When orthorhombic In5PAs4(100) surface [Imm2, #44] (d_slab = 4.3 Å) is calculated with MS0 (remark: doubtful: it includes the strain energy of another functional's geometry), the E_surf is 0.46 J m-2.
We ran HISS on tetragonal CaNiGe(100) surface [P4/nmm, #129] (d_slab = 10.3 Å) (remark: doubtful: it includes the strain energy of another functional's geometry) and found that its E_surf is 0.92 J m-2.
When cubic TmPt3(111) surface [Pm-3m, #221] (d_slab = 4.7 Å) is calculated with LDA (VWN) (remark: doubtful: it includes the strain energy of another functional's geometry), the E_surf is 1.78 J m-2.
We ran LDA on hexagonal Ti4SiC2S(11-20) surface [P-6m2, #187] (d_slab = 4.6 Å) (remark: doubtful: it includes the strain energy of another functional's geometry) and found that its E_surf is 2.71 J m-2.
We ran HSE06 on tetragonal SrAuBi2(100) surface [P4/nmm, #129] (d_slab = 9.5 Å) (remark: doubtful: it includes the strain energy of another functional's geometry) and found that its E_surf is 0.40 J m-2.
When the (110) surface of ScPtSn [F-43m] (4.5 Å film) is calculated with BEEF-vdW, the E_surf is 1.16 J m-2.
When cubic K2MnH6(110) surface [Fm-3m, #225] (d_slab = 5.7 Å) is calculated with HSE06, the E_surf is 0.19 J m-2.
When the (001) surface of FeGeO3 clinopyroxene [C2/c] (10.0 Å film) is calculated with PET-OMat-S (machine-learned potential), the E_surf is 0.99 J m-2.
We ran MACE-MPA-0 (machine-learned potential) on the (110) surface of Au5CuBi4 [I4] (18.2 Å film) and found that its E_surf is 0.32 J m-2.
When the (0001) surface of Ca3Sn [P63/m] (11.0 Å film) is calculated with HSE06 (remark: doubtful: it includes the strain energy of another functional's geometry), the E_surf is 0.65 J m-2.
When tetragonal CaMnRuGe2(100) surface [I-4m2, #119] (d_slab = 6.0 Å) is calculated with PBEsol, the E_surf is 1.67 J m-2.
We ran PBEsol+D3(BJ) on monoclinic Ga5P2As2Sb(100) surface [C2, #5] (d_slab = 8.9 Å) (remark: doubtful: it includes the strain energy of another functional's geometry) and found that its E_surf is 1.24 J m-2.